Simulation summary

RPBE//rev-vdW-DF2 predicts that the elementary step CH3C(C)CHC* + O* → CH2C(C)CHC* + OH* on Ru(0001) has a ΔE‡ from the separately adsorbed reactants of 1.58 eV.

RPBE//rev-vdW-DF2 gives the surface reaction NH3(ads) + F(ads) → NH2(ads) + HF(ads) on Ni/Si-terminated NiSi(111) (remark: the top lies below the separated reactants or products) a ΔE‡ from the separately adsorbed reactants of 1.45 eV.

r2SCAN+rVV10//rev-vdW-DF2 predicts that the reaction SiI* + H* → HI* + Si* on Ru/Si-terminated CsCl-type RuSi(110) (remark: the same calculation in rev-vdW-DF2 missed its lab check) has a ΔE‡ from the separately adsorbed reactants of 1.51 eV.

rev-vdW-DF2 gives the reaction MoOCl4* + B* → MoOCl3* + BCl* on Mo(110) precovered with 23.2 B per nm² (1.12 nm² cell) (remark: this method missed its lab check on clean surfaces' barriers; an adsorbed state may be short-lived; the barrier may be too high, as the path starts above the reactants' lowest state; DFT didn't follow the whole path) a ΔE‡ from the separately adsorbed reactants of 1.03 eV.

optB88-vdW//rev-vdW-DF2 gives the surface reaction between RhCl(PF3)2* and BH2* giving Rh(PF3)2* and BH2Cl* on rhodium (211) (remark: the same calculation in rev-vdW-DF2 missed its lab check; a bond is so stretched that an adsorbate may be little more than its pieces; the barrier may be far too high, as the path may not begin at the reactant's lowest pose; the path may not begin at the reactant's pose; only an estimate, as no saddle converged; further bonds break past the saddle) a ΔE‡ from the separately adsorbed reactants of 0.68 eV.

rev-vdW-DF2 gives the reaction HF* + O* → OH* + F* on Al-terminated θ-CuAl2(001) (remark: this method missed its lab check; a lower minimum lies just before the saddle) a ΔE‡ from the separately adsorbed reactants of 0.45 eV.

rev-vdW-DF2 predicts that the surface step Si2H6* + Br* ⟶ SiH3SiH2* + HBr* on TaSi2(10-12) terminated by Si (remark: this method missed its lab check; an adsorbate has partly split) has a ΔE‡ from the separately adsorbed reactants of 1.39 eV.

r2SCAN+rVV10//rev-vdW-DF2 predicts that the surface step MoO(OH)Cl2* + H* ⟶ MoOCl2* + H2O* on Mo3Si(110) terminated by Si (remark: the same calculation in rev-vdW-DF2 missed its lab check; a lower path, on which other bonds change too, may exist; only an estimate, as no saddle converged) has a ΔE‡ from the separately adsorbed reactants of 1.83 eV.

rev-vdW-DF2 gives the reaction Al(N(CH3)2)2* + TaBr5* → Al(N(CH3)2)2Br* + TaBr4* on Al-terminated Al3Ta(110) (remark: this method missed its lab check; only an estimate, as no saddle converged; further bonds break past the saddle) a ΔE‡ from the separately adsorbed reactants of 0.11 eV.

rev-vdW-DF2 gives Al(CH3)3* + RhCl(PF3)2* → Al(CH3)3Cl* + Rh(PF3)2* on RhAl(110) (Al/Rh termination) (remark: this method missed its lab check; only an estimate, as no saddle converged) a ΔE‡ from the separately adsorbed reactants of 0.13 eV.

optB88-vdW//rev-vdW-DF2 predicts that the reaction Cu(C2H5)* + H* → Cu* + C2H6* on Cu(111) (remark: the same calculation in rev-vdW-DF2 missed its lab check; the saddle is only one stage's, and another may be higher; DFT didn't follow the whole path) has a ΔE‡ from the separately adsorbed reactants of 0.72 eV.

RPBE//rev-vdW-DF2 gives the elementary step CH3CHCH* + O* → CH3CHC* + OH* on Co(0001) a ΔE‡ from the separately adsorbed reactants of 1.01 eV.

RPBE//rev-vdW-DF2 predicts that the reaction MoO(OH)* + H* → MoO* + H2O* on Mo/Si-terminated tetragonal MoSi2(110) (remark: the saddle is only one stage's, and another may be higher; DFT didn't follow the whole path) has a ΔE‡ from the separately adsorbed reactants of 1.67 eV.

optB88-vdW//rev-vdW-DF2 predicts that the surface reaction Al(CH3)3* + Ti(CH3)Cl3* → Al(CH3)3Cl* + Ti(CH3)Cl2* on the Al-terminated γ-TiAl(110) surface (remark: the same calculation in rev-vdW-DF2 missed its lab check; close to its periodic image, so may depend on the cell's size; only an estimate, as no saddle converged; further bonds break past the saddle) has a ΔE‡ from the separately adsorbed reactants of 1.27 eV.

r2SCAN+rVV10//rev-vdW-DF2 predicts that the reaction CH2CHCH* + O* → CHCHCH* + OH* on Ni(111) (remark: the same calculation in rev-vdW-DF2 missed its lab check) has a ΔE‡ from the separately adsorbed reactants of 1.14 eV.

rev-vdW-DF2 gives the reaction Ir(CH2CHCH2)2* + H* → Ir(CH2CHCH2)* + CH3CHCH2* on Ir(111) (remark: this method missed its lab check; the barrier may be far too high, as the path may not begin at the reactant's lowest pose) a ΔE‡ from the separately adsorbed reactants of 1.20 eV.

rev-vdW-DF2 gives the reaction Ni(CH2CHCH2)2* + H* → Ni(CH2CHCH2)* + CH3CHCH2* on Ni-terminated δ-Ni2Si(100) (axes b < a < c) (remark: this method missed its lab check; the barrier may be far too high, as the path may not begin at the reactant's lowest pose) a ΔE‡ from the separately adsorbed reactants of 0.62 eV.

RPBE//rev-vdW-DF2 gives the reaction H2O* + I* → HI* + OH* on Al/Ir-terminated IrAl(110) (remark: the saddle is mainly another motion than the bond's breaking) a ΔE‡ from the separately adsorbed reactants of 1.45 eV.

rev-vdW-DF2 gives the Langmuir–Hinshelwood step Al(CH3)(a) + H(a) → Al(a) + CH4(a) on the Al-terminated (100) face of RuAl (remark: this method missed its lab check; a lower minimum lies just before the saddle) a ΔE‡ from the separately adsorbed reactants of 1.43 eV.

optB88-vdW//rev-vdW-DF2 predicts that the reaction Si3H8* + Cl* → SiH3SiH2SiH2* + HCl* on Si-terminated tetragonal WSi2(112) (remark: the same calculation in rev-vdW-DF2 missed its lab check) has a ΔE‡ from the separately adsorbed reactants of 1.51 eV.

RPBE//rev-vdW-DF2 predicts that the reaction Ta(CH3)(NH)Cl2* + H* → Ta(NH)Cl2* + CH4* on N-terminated ε-TaN(10-11) (remark: the barrier may be far too high, as the path may not begin at the reactant's lowest pose) has a ΔE‡ from the separately adsorbed reactants of 1.50 eV.

RPBE//rev-vdW-DF2 gives Mo(OH)N_ads + H_ads → MoN_ads + H2O_ads on Mo2N(001) (β phase, Mo/N-terminated) (remark: the program warned about an electronic state; the saddle is only one stage's, and another may be higher; DFT didn't follow the whole path) a ΔE‡ from the separately adsorbed reactants of 2.07 eV.

rev-vdW-DF2 gives the reaction NiCp(NO)* + H* → Ni(NO)* + CpH* on Si-terminated NiSi2(111) (remark: this method missed its lab check; a much lower path may exist) a ΔE‡ from the separately adsorbed reactants of 1.58 eV.

r2SCAN+rVV10//rev-vdW-DF2 predicts that the TiCl4 + AlI2 → AlClI2 + TiCl3 reaction with all species adsorbed on Al-terminated Al3Ti(110) (remark: the same calculation in rev-vdW-DF2 missed its lab check; the saddle has no imaginary mode on a rigid slab; the program warned about an electronic state) has a ΔE‡ from the separately adsorbed reactants of 0.39 eV.